Computed values

When trimethoxy(phenyl)silane adsorbed on Mo (110), bare (1.12 nm² supercell, gas pressure 10 Pa) is calculated with transition-state theory on optB88-vdW//r2SCAN+rVV10 (remark: not checked against measurements; crowded by its periodic images), the log10 of the equilibrium site occupancy (fraction of sites) by the intact molecule at 250 °C, neglecting reactions is 0.0.
When (2,4-dimethylpentadienyl)(ethylcyclopentadienyl)ruthenium adsorbed on a full inhibitor layer of bis(dimethylamino)dimethylsilane (bound by SiMe2(NMe2)2 + H* → SiC4H12N* + C2H7N; 2.1 per nm²), less one molecule per cell, on amorphous SiO2 with 4.1 OH per nm² (1.45 nm² cell, gas at 10 Pa) is calculated with transition-state theory on rev-vdW-DF2//r2SCAN+rVV10 (remark: not checked against measurements; one patch of a glass that a learned potential made; the reference layer relaxed to a lower form; the slab has a lower form; with estimated vibrations), the log10 of the equilibrium site occupancy (fraction of sites) by the intact molecule at 250 °C, neglecting reactions is -8.1.
When RuO4 adsorbed on a full inhibitor layer of butanoic acid (bound by nPrCOOH → C4H7O2* + ½ H2; 6.1 per nm²) on Cu (111), bare (1.48 nm² supercell, gas pressure 10 Pa) is calculated with transition-state theory on optB88-vdW//r2SCAN+rVV10 (remark: not checked against measurements; it binds more strongly between the inhibitors; the adsorbed precursor is ionized, so this holds only at about one per cell; with estimated vibrations), the log10 of the equilibrium site occupancy (fraction of sites) by the intact molecule at 250 °C, neglecting reactions is -5.4.
We ran transition-state theory on optB88-vdW//r2SCAN+rVV10 on WCl5 adsorbed on a full inhibitor layer of bis(dimethylamino)dimethylsilane (bound by SiMe2(NMe2)2 + H* → SiC4H12N* + C2H7N; 1.8 per nm²), less one molecule per cell, on non-crystalline Al2O3 with 7.2 surface OH groups per square nanometer (1.11 nm² supercell, gas pressure 10 Pa) (remark: not checked against measurements; one patch of a glass that a learned potential made; the slab has a lower form; with estimated vibrations) and found that its log10 of the equilibrium site occupancy (fraction of sites) by the intact molecule at 400 °C, neglecting reactions is -1.0.
We ran transition-state theory on optB88-vdW//r2SCAN+rVV10 on (cyclopentadienyl)trimethoxohafnium adsorbed on a full inhibitor layer of acetic acid (bound by AcOH → C2H3O2* + ½ H2; 7.4 per nm²) on W (110), bare (1.48 nm² supercell, gas pressure 10 Pa) (remark: not checked against measurements; with estimated vibrations) and found that its log10 of the equilibrium site occupancy (fraction of sites) by the intact molecule at 250 °C, neglecting reactions is -8.5.
We ran transition-state theory on r2SCAN+rVV10 on (cyclopentadienyl)tris(dimethylamido)hafnium adsorbed on a full inhibitor layer of N,N-dimethylaniline (bound by PhNMe2 → C8H10N* + ½ H2; 1.9 per nm²) on Ru (0001), bare (1.57 nm² supercell, gas pressure 10 Pa) (remark: not checked against measurements; with estimated vibrations) and found that its log10 of the equilibrium site occupancy (fraction of sites) by the intact molecule at 250 °C, neglecting reactions is -7.8.
We ran transition-state theory on ωB97M-V//r2SCAN+rVV10 on HfCl4 adsorbed on a full inhibitor layer of trimethoxy(propyl)silane (bound by Si(nPr)(OMe)3 + H* → SiC5H13O2* + CH4O; 2.5 per nm²) on non-crystalline HfO2 with 6.7 surface OH groups per square nanometer (1.19 nm² supercell, gas pressure 10 Pa) (remark: not checked against measurements; it binds more strongly between the inhibitors; one patch of a glass that a learned potential made; rates may be too high at low temperature; with estimated vibrations) and found that its log10 of the equilibrium site occupancy (fraction of sites) by the intact molecule at 250 °C, neglecting reactions is -1.7.
We ran transition-state theory on HSE06-D3(BJ)//r2SCAN+rVV10 on MoO2Cl2 adsorbed on 4H-SiC(0001), with one OH on each top Si atom (0.98 nm² cell, gas at 10 Pa) (remark: not checked against measurements; on the hexagonally stacked one of this polytype's two terraces) and found that its log10 of the equilibrium site occupancy (fraction of sites) by the intact molecule at 250 °C, neglecting reactions is -8.3.
We ran transition-state theory on r2SCAN+rVV10 on Mo(C6H6)2 adsorbed on non-crystalline Ta2O5 with 4.7 surface OH groups per square nanometer (1.27 nm² supercell, gas pressure 10 Pa) (remark: not checked against measurements; a structure isn't fully relaxed; one patch of a glass that a learned potential made; the slab has a lower form) and found that its log10 of the equilibrium site occupancy (fraction of sites) by the intact molecule at 250 °C, neglecting reactions is -2.5.
When (1-ethyl-1,4-cyclohexadiene)(ethylbenzene)ruthenium adsorbed on a full inhibitor layer of aniline (bound by aniline → C6H6N* + ½ H2; 4.5 per nm²) on TiN (100), bare (1.78 nm² supercell, gas pressure 10 Pa) is calculated with transition-state theory on rev-vdW-DF2//r2SCAN+rVV10 (remark: not checked against measurements; its electronic state is in doubt; with estimated vibrations), the log10 of the equilibrium site occupancy (fraction of sites) by the intact molecule at 250 °C, neglecting reactions is -11.0.
We ran transition-state theory on optB88-vdW//r2SCAN+rVV10 on MoO2Cl2 adsorbed on a full inhibitor layer of hexafluoroacetylacetone (enol) (bound by Hhfac + NH2* → C5HO2F6* + NH3; 1.7 per nm²), less one molecule per cell, on amorphous Si3N4 with surface densities of 4.3 NH2 and 4.3 NH per nm² (1.16 nm² supercell, gas pressure 10 Pa) (remark: not checked against measurements; one patch of a glass that a learned potential made; the slab has a lower form; with estimated vibrations) and found that its log10 of the equilibrium site occupancy (fraction of sites) by the intact molecule at 400 °C, neglecting reactions is -5.1.
When MoCl5 adsorbed on a full inhibitor layer of ethanol (bound by EtOH + OH* → C2H5O* + H2O; 5.6 per nm²), less one molecule per cell, on Cu2O(100) with 5.6 bridging OH per nm² (a model of copper's native oxide) (1.43 nm² cell, gas at 10 Pa) is calculated with transition-state theory on HSE06-D3(BJ)//r2SCAN+rVV10 (remark: not checked against measurements; with estimated vibrations), the log10 of the equilibrium site occupancy (fraction of sites) by the intact molecule at 400 °C, neglecting reactions is -0.5.